Simulation summary

transition-state theory on RPBE with PBEsol's prefactor run on individual H atom on the (110) surface of Rh (remark: the same calculation in r2SCAN+rVV10 missed its lab check on barriers) finished: rate per path of hopping in the easiest direction (25 °C) = 3.3e+10 s⁻¹, rate per path of hopping in the easiest direction (100 °C) = 1.1e+11 s⁻¹, rate per path of hopping in the easiest direction (250 °C) = 4.6e+11 s⁻¹
r2SCAN ΔSCF on r2SCAN+rVV10 geometries run on hydroxylated wurtzite ZnO(0001) with a bridging OH density of 5.6 × 10¹⁴ cm⁻², surface Zn atom (bonded to 3 O, and to N of the adsorbate; 1.2 Å below the adsorbate-free surface's top heavy atom) beside the adsorbed product of the step O-H* + SnMe(NMe2)3 → O-SnMe(NMe2)2* + HNMe2, adsorbate coverage of 0.92 per nm² (remark: its lab check passed, but had no case like this; the slab has an unscreened polarization field; the product may have lower forms) finished: final-state (screening) part of the Zn 2p3/2 shift (relative to the substrate's own line) = 0.01 eV
r2SCAN on HSE06 geometries run on monoclinic O2Zr [P2_1/c, no. 14], Y_Zr-Sc_Zr complex, charge -1, spin 1/2, about C1 symmetry, nucleus: O with 2 Zr at 2.00 to 2.12 Å and 1 Y at 2.17 Å, 2.9 Å from the atom with the most spin (remark: this charge is never the stable one) finished: quadrupole coupling eQVzz/h of ¹⁷O = -1.01 MHz, net spin on the atom (in its Voronoi cell) = 0.037 electrons
RPBE//rev-vdW-DF2 run on the reaction SiHCH3* → SiCH3* + H* on Si/Ti-terminated Ti5Si3(0001) (remark: not checked against measurements; the program warned about an electronic state) finished: reaction energy (each species adsorbed separately) = -0.77 eV
PBEsol on r2SCAN+rVV10 geometries run on unsupported (-111) nanosheet comprising 6 cationic layers of m-HfO2 (P21/c), with 2 H2O taken up on each face, doped with 2 N for O and 1 O vacancy per 44 Å² cell, dopants in the second cation layer (remark: not checked against measurements) finished: solution energy (taking up NH3 and giving off H2O) = 2.939 eV per N
PBEsol ΔSCF on r2SCAN+rVV10 geometries run on (101) surface of α-cristobalite SiO2 bearing 2.4 trimethylsiloxy and 2.4 OH groups per square nanometer, O atom (in a molecule with no bond to the surface; bonded to C; accepting an H bond from O) of intact adsorbed benzaldehyde, adsorbate coverage of 0.61 per nm² (remark: not checked against measurements; one of several forms of this termination; at best metastable, as a reacted form is lower) finished: core-level O 1s binding-energy shift (relative to O bonded to C in gaseous benzaldehyde) = -0.34 eV
r2SCAN run on ferroelectric LiTaO3 [R3c], interstitial Co (remark: a lower state may be missing) finished: unpaired electrons (charge +4) = 1, unpaired electrons (charge +3) = 0.0, unpaired electrons (charge +2) = 3, unpaired electrons (charge +1) = 2, local moment on the Co atom (charge +4, in its PAW sphere) = 0.87 μB, local moment on the Co atom (charge +2, in its PAW sphere) = 2.60 μB
optB88-vdW//rev-vdW-DF2 run on reaction TaHCp2* → TaH(Cp)* + (Cp)* on N-terminated ε-TaN(10-11) (remark: this method puts whole depositions too far uphill; an adsorbate's ring lies on the surface, and has nearly left its metal) finished: reaction energy (each species adsorbed separately) = -0.67 eV
r2SCAN+rVV10 run on bare Ir(111), gain peak (mostly the C-H stretch of CH3 bonded to C) in the infrared difference spectrum (after less before, reacting groups only, field normal to the surface, 20 cm-1 line width) of the step Pt(MeCp)Me3 → Pt(MeCp)Me2* + Me*, 1.0 nm² cell (remark: such values missed their lab check in r2SCAN+rVV10; other bonds also changed, which the equation doesn't show; the product may have lower forms) finished: harmonic wavenumber = 3042 cm-1
r2SCAN+rVV10 run on ordered InAs0.25P0.75 [P-43m, no. 215], Pd_i, ordered alloy finished: Bader charge of the Pd atom (defect charge +1) = -0.17 e, Bader charge of the Pd atom (defect charge 0) = -0.25 e
rev-vdW-DF2 run on elementary step SiHCl3* → SiHCl2* + Cl* on the EtCp-precovered (3.4 per nm²) Si-terminated CoSi2(111) surface, surface cell area 1.49 nm² (remark: the layer has a lower arrangement that the search missed; the barrier may be too high, as the path starts above the reactants' lowest state; the barrier may be too low, as DFT didn't follow the whole path) finished: Si-Cl distance in the transition state (breaking bond) = 2.94 Å, magnitude of the transition state's imaginary frequency (rigid slab) = 92 cm-1, net Bader charge on the adsorbate in the transition state = -0.73 e, zero-point correction to the forward barrier = -0.07 eV
PBEsol on r2SCAN geometries run on RuTi [Pm-3m, no. 221], vacancy-assisted Y migration, from Y_Ru plus V_Ru, ground-state pair has Y moved to the Ti sublattice, rich-limit chemical potentials from the elements or vanishing vacancy formation energy, competing compounds neglected (remark: the same calculation in r2SCAN missed its lab check; a structure wasn't relaxed in its final electronic state; may not be converged with the cell's size; an upper bound; diffusion in real samples may be far faster) finished: activation energy of diffusion with equilibrium vacancies (Ru-rich) = 6.15 eV, activation energy of diffusion with equilibrium vacancies (Ti-rich) = 4.64 eV
HSE06 run on Ge, V_Ge-Si_Ge complex, total magnetization (μB): 2 for q = -2, 1 for q = -3 (remark: the spin is unsure; the pair isn't bound at some charges; depends on the cell's size) finished: transition level above valence band (-2/-3) = 0.56 eV, transition level below conduction band (-2/-3) = 0.23 eV
LAK on r2SCAN geometries run on amorphous indium gallium zinc oxide with an atomic ratio of In:Ga:Zn = 3:2:1, O atom (bonded to 2 In and 1 Ga at 1.82 to 2.18 Å), quenched structure 8, no defects (remark: such values missed their lab check; a learned potential made the glass) finished: quadrupole coupling C_Q of ¹⁷O = 4.84 MHz
rev-vdW-DF2//r2SCAN+rVV10 run on RuAl(110) with 1.0 F per nm² on its terrace, etch step *RuF3 + *F → RuF4(g) (the Ru is an adatom, and takes F from the terrace), 1.00 nm² cell (remark: not checked against measurements; a higher saddle may lie on the way; its electronic state is in doubt; r2SCAN+rVV10's magnetism here may be an artefact; the open-shell product is less sure) finished: overall barrier (largest rise from any state to a later one, desorption included) = 5.72 eV
harmonic transition-state theory on RPBE//rev-vdW-DF2 run on surface reaction CH3CH2I(ads) → CH3CHI(ads) + H(ads) on Mo(110) precovered with 2.3 ethylcyclopentadienyl groups per nm², surface cell area 1.75 nm² (remark: may be too fast, as any rise to the separated fragments isn't counted; a reactant or product has no intact minimum; further bonds break past the saddle; the reactant is unbound in this method, so this means little) finished: log10 of the forward rate constant in s⁻¹ (200 °C) = -3.3, log10 of the forward rate constant in s⁻¹ (300 °C) = -0.6, log10 of the forward rate constant in s⁻¹ (400 °C) = 1.3